{"compound": "Y4MgNi", "space_group": "C2/c", "method": "r2SCAN meta-GGA", "nearest neighbours (Y–Ni) [Å]": 2.68, "nearest neighbours (Y–Mg) [Å]": 3.23}
{"compound": "Li6Mn2O5F2", "space_group": "P1", "method": "r²SCAN+U", "nearest neighbours (Li–F) [Å]": 1.86, "nearest neighbours (Li–O) [Å]": 1.86, "nearest neighbours (Mn–O) [Å]": 1.86}
{"compound": "V2IBr3", "space_group": "C2/m", "method": "r²SCAN+U+rVV10", "nearest neighbours (V–Br) [Å]": 2.63, "nearest neighbours (V–I) [Å]": 2.82}
{"compound": "Th(NO3)2(OH)2·2H2O", "space_group": "C2/c", "method": "r²SCAN+rVV10", "nearest neighbours (H–O) [Å]": 0.97, "nearest neighbours (N–O) [Å]": 1.23, "nearest neighbours (Th–O) [Å]": 2.32}
{"compound": "ErAuSn", "space_group": "P63mc", "method": "r2SCAN meta-GGA", "nearest neighbours (Au–Sn) [Å]": 2.80, "nearest neighbours (Er–Au) [Å]": 2.94}
{"compound": "Y3MgPt12", "space_group": "P4/mmm", "method": "r2SCAN meta-GGA", "nearest neighbours (Mg–Pt) [Å]": 2.77, "nearest neighbours (Pt–Pt) [Å]": 2.77, "nearest neighbours (Y–Pt) [Å]": 2.87}
{"compound": "SrMnAl9", "space_group": "P63/mmc", "method": "r2SCAN meta-GGA", "nearest neighbours (Mn–Al) [Å]": 2.49, "nearest neighbours (Sr–Al) [Å]": 3.32}
{"compound": "PbAlO(BO3)", "space_group": "Pnma", "method": "r2SCAN meta-GGA", "nearest neighbours (B–O) [Å]": 1.38, "nearest neighbours (Al–O) [Å]": 1.83, "nearest neighbours (Pb–O) [Å]": 2.33}
{"compound": "CaYPt10", "space_group": "Pmmm", "method": "r2SCAN meta-GGA", "nearest neighbours (Pt–Pt) [Å]": 2.65, "nearest neighbours (Y–Pt) [Å]": 3.06, "nearest neighbours (Ca–Pt) [Å]": 3.09}
{"compound": "BaCu2CdF8", "space_group": "I422", "method": "r²SCAN+U", "nearest neighbours (Cu–F) [Å]": 1.89, "nearest neighbours (Cd–F) [Å]": 2.35, "nearest neighbours (Ba–F) [Å]": 2.63}
{"compound": "C7H7IO2", "space_group": "P21", "method": "r²SCAN+rVV10", "nearest neighbours (C–H) [Å]": 1.08, "nearest neighbours (C–O) [Å]": 1.21, "nearest neighbours (C–C) [Å]": 1.34, "nearest neighbours (C–I) [Å]": 2.09}
{"compound": "TlBiHgCl6", "space_group": "P-31c", "method": "r²SCAN+rVV10", "nearest neighbours (Hg–Cl) [Å]": 2.68, "nearest neighbours (Bi–Cl) [Å]": 2.72, "nearest neighbours (Tl–Cl) [Å]": 3.15}
{"compound": "ScMnFe", "space_group": "Imma", "method": "r2SCAN meta-GGA", "nearest neighbours (Mn–Mn) [Å]": 2.52, "nearest neighbours (Fe–Fe) [Å]": 2.53, "nearest neighbours (Sc–Fe) [Å]": 2.97}
{"compound": "U2Ir3Si5", "space_group": "Ibam", "method": "r2SCAN meta-GGA", "nearest neighbours (Ir–Si) [Å]": 2.34, "nearest neighbours (U–Si) [Å]": 2.98}
{"compound": "RbUSeS", "space_group": "R3m", "method": "r²SCAN+rVV10", "nearest neighbours (U–S) [Å]": 2.84, "nearest neighbours (U–Se) [Å]": 2.95, "nearest neighbours (Rb–S) [Å]": 3.32}
{"compound": "ZnV3O(PO4)3", "space_group": "P21", "method": "r²SCAN+U", "nearest neighbours (P–O) [Å]": 1.49, "nearest neighbours (V–O) [Å]": 1.89, "nearest neighbours (Zn–O) [Å]": 1.95}
{"compound": "YMgCo", "space_group": "Cmcm", "method": "r2SCAN meta-GGA", "nearest neighbours (Co–Co) [Å]": 2.23, "nearest neighbours (Y–Co) [Å]": 2.91, "nearest neighbours (Mg–Co) [Å]": 2.99}
{"compound": "Ti2PdPt9", "space_group": "P4/mmm", "method": "r2SCAN meta-GGA", "nearest neighbours (Ti–Pt) [Å]": 2.67, "nearest neighbours (Pt–Pt) [Å]": 2.74, "nearest neighbours (Pd–Pt) [Å]": 2.77}
{"compound": "LaRuSbO", "space_group": "P4/nmm", "method": "r2SCAN meta-GGA", "nearest neighbours (La–O) [Å]": 2.41, "nearest neighbours (Ru–Sb) [Å]": 2.57}
{"compound": "FrCeTe2", "space_group": "R-3m", "method": "r²SCAN+rVV10", "nearest neighbours (Ce–Te) [Å]": 3.22, "nearest neighbours (Fr–Te) [Å]": 3.88}
{"compound": "Cs2VF6", "space_group": "Immm", "method": "r²SCAN+U", "nearest neighbours (V–F) [Å]": 1.84, "nearest neighbours (Cs–F) [Å]": 3.17}
{"compound": "Nb4FeC2", "space_group": "Cmcm", "method": "r2SCAN meta-GGA", "nearest neighbours (Nb–C) [Å]": 2.18, "nearest neighbours (Nb–Fe) [Å]": 2.50}
{"compound": "Ti3Rh2Cu", "space_group": "P4/mmm", "method": "r2SCAN meta-GGA", "nearest neighbours (Ti–Cu) [Å]": 2.65, "nearest neighbours (Ti–Rh) [Å]": 2.65}
{"compound": "LiV2O2(BO3)", "space_group": "P21/c", "method": "r²SCAN+U", "nearest neighbours (B–O) [Å]": 1.33, "nearest neighbours (V–O) [Å]": 1.90, "nearest neighbours (Li–O) [Å]": 2.09}
{"compound": "AuAsTe2", "space_group": "P2", "method": "r²SCAN+rVV10", "nearest neighbours (Au–Te) [Å]": 2.57, "nearest neighbours (As–Te) [Å]": 2.66}
{"compound": "La8CoIr3", "space_group": "R-3m", "method": "r²SCAN+rVV10", "nearest neighbours (La–Co) [Å]": 2.80, "nearest neighbours (La–Ir) [Å]": 2.85}
{"compound": "BiMg2O4", "space_group": "C2/m", "method": "r2SCAN meta-GGA", "nearest neighbours (Mg–O) [Å]": 1.99, "nearest neighbours (Bi–O) [Å]": 2.21}
{"compound": "InTiTe2", "space_group": "R3m", "method": "r²SCAN+rVV10", "nearest neighbours (Ti–Te) [Å]": 2.81, "nearest neighbours (In–Te) [Å]": 3.30}
{"compound": "VNi4Pd", "space_group": "F-43m", "method": "r2SCAN meta-GGA", "nearest neighbours (Ni–Ni) [Å]": 2.31, "nearest neighbours (Ni–Pd) [Å]": 2.71, "nearest neighbours (V–Ni) [Å]": 2.71}
{"compound": "Ba8Pd3Cu", "space_group": "R-3m", "method": "r²SCAN+rVV10", "nearest neighbours (Ba–Pd) [Å]": 3.14, "nearest neighbours (Ba–Cu) [Å]": 3.21}
{"compound": "Cs3GaBi2", "space_group": "Ibam", "method": "r²SCAN+rVV10", "nearest neighbours (Ga–Bi) [Å]": 2.85, "nearest neighbours (Cs–Bi) [Å]": 3.72, "nearest neighbours (Cs–Cs) [Å]": 3.80}
{"compound": "MnRu", "space_group": "Pm-3m", "method": "r2SCAN meta-GGA", "nearest neighbours (Mn–Ru) [Å]": 2.59}